Hf–N bond cleavage in HfF3-NHHf(OH)3 (a cluster model of the oxidized hafnium nitride surface) by F⁻ in aqueous solution (1 M etchant, 3 more waters treated explicitly, bond from the metal to the incoming group forms first) was studied in B3LYP-D4/C-PCM (remark: this method missed its lab check; the metal has fewer neighbors than in many solids, so may react far more easily than its film; the metal may hold too few waters; ωB97M-V's barriers on metals are below measured ones; forms with a further bridge, which can be much lower, were left out), where its G(top) − G(bottom) at 25 °C for the two points that set the ωB97M-V barrier equals 86.2 kJ mol⁻¹.

the aqueous cleavage of the Si-O bond of Si(OH)3-OH by H3PO4 (6 further explicit waters, etchant at 1 mol/L, associative path) was studied in B3LYP-D4/C-PCM (remark: this method missed its lab check), where its G(top) − G(bottom) at 25 °C for the two points that set the ωB97M-V barrier equals 54.2 kJ mol⁻¹.

Zr-O bond breaking by acid hydrolysis (H3O⁺, aqueous) in the Zr(OH)3-OZr(OH)3 cluster model of ZrO2 (1 extra explicit H2O, 1 M etchant, hydrolysis) was studied in B3LYP-D4/C-PCM (remark: this method missed its lab check; a structure keeps a stray imaginary mode; the metal has fewer neighbors than in many solids, so may react far more easily than its film; the metal may hold too few waters; with so few waters the barrier may be far off; ωB97M-V's barriers on metals are below measured ones; forms with a further bridge, which can be much lower, were left out), where its G(top) − G(bottom) at 25 °C for the two points that set the ωB97M-V barrier equals 49.3 kJ mol⁻¹.

the Si-N cleavage reaction in the SiN_x wet etch by aqueous HF (model cluster Si(OH)3-NHSiH3) (explicit solvation by 2 further H2O, 1 mol dm⁻³ etchant, by an associative mechanism) was studied in B3LYP-D4/C-PCM (remark: this method missed its lab check; ωB97M-V's Si-N barriers are far below those from measured etch rates), where its G(top) − G(bottom) at 25 °C for the two points that set the ωB97M-V barrier equals 56.7 kJ mol⁻¹.

the aqueous cleavage of the Si-C bond of SiF3-C(SiH3)3 (a cluster model of SiC or SiCO) by HF2⁻ (3 further explicit waters, etchant at 1 mol/L, associative path) was studied in B3LYP-D4/C-PCM (remark: this method missed its lab check; rough, as its top isn't a saddle), where its G(top) − G(bottom) at 25 °C for the two points that set the ωB97M-V barrier equals 102.2 kJ mol⁻¹.

Within B3LYP-D4/C-PCM, the oxidation of the Ge–Ge bond in the germanium cluster model GeH2(GeH3)–GeH3 by HO2⁻ in aqueous solution (one-step oxidation, [etchant] = 1 M, 6 extra explicit H2O) (remark: this method missed its lab check; ωB97M-V's barriers for Ge and SiGe are far above those from measured etch rates) is found to have a G(top) − G(bottom) at 25 °C for the two points that set the ωB97M-V barrier of 120.1 kJ mol⁻¹.

the aqueous oxidation of the Si-Si bond of SiH(OSiH3)(SiH3)-SiH3 (a cluster model of silicon's native oxide) by H2O2 with F⁻ (microsolvated by 3 additional waters, 1 M etchant with its components preassociated, oxidation via a stepwise route) was studied in B3LYP-D4/C-PCM (remark: this method missed its lab check), where its G(top) − G(bottom) at 25 °C for the two points that set the ωB97M-V barrier equals 79.2 kJ mol⁻¹.

the reaction of the HF2⁻ anion with Y(OH)F(H2O)–OY(OH)2(H2O) (model compound for Y2O3) that cleaves the Y–O linkage in water (1 M etchant, 3 more waters treated explicitly, bond from the metal to the incoming group forms first) was studied in B3LYP-D4/C-PCM (remark: this method missed its lab check; the metal has fewer neighbors than in many solids, so may react far more easily than its film; the metal may hold too few waters; ωB97M-V's barriers on metals are below measured ones; forms with a further bridge, which can be much lower, were left out), where its G(top) − G(bottom) at 25 °C for the two points that set the ωB97M-V barrier equals 48.5 kJ mol⁻¹.

Within B3LYP-D4/C-PCM, the aqueous-phase reaction of H3PO4, aided by H3O⁺, with the silicon nitride model compound Si(OH)3-N(SiH3)2 to break the Si–N bond (with 3 extra water molecules treated explicitly, 1 mol L⁻¹ preassembled etchant, via an associative pathway) (remark: this method missed its lab check; ωB97M-V's Si-N barriers are far below those from measured etch rates) is found to have a G(top) − G(bottom) at 25 °C for the two points that set the ωB97M-V barrier of 52.4 kJ mol⁻¹.

aqueous-phase scission of the hafnium–oxygen bond in HfF3-OHf(OH)3 (a molecular model for HfO2) by HF (1 M etchant, 3 more waters treated explicitly, bond from the metal to the incoming group forms first) was studied in B3LYP-D4/C-PCM (remark: this method missed its lab check; the metal has fewer neighbors than in many solids, so may react far more easily than its film; the metal may hold too few waters; ωB97M-V's barriers on metals are below measured ones; forms with a further bridge, which can be much lower, were left out), where its G(top) − G(bottom) at 25 °C for the two points that set the ωB97M-V barrier equals 58.7 kJ mol⁻¹.

the aqueous oxidation of the Si-C bond in Si(OH)2F-CH3, a cluster model of a low-k organosilicate, by H2O2 with F⁻ (microsolvated by 3 additional waters, 1 M etchant with its components preassociated, oxidation via a stepwise route) was studied in B3LYP-D4/C-PCM (remark: this method missed its lab check), where its G(top) − G(bottom) at 25 °C for the two points that set the ωB97M-V barrier equals 122.8 kJ mol⁻¹.

the aqueous cleavage of the Ge-O bond of Ge(OH)3-OGe(OH)3 (a cluster model of GeO2) by water (4 further explicit waters, in pure water, associative path) was studied in B3LYP-D4/C-PCM (remark: this method missed its lab check), where its G(top) − G(bottom) at 25 °C for the two points that set the ωB97M-V barrier equals 40.1 kJ mol⁻¹.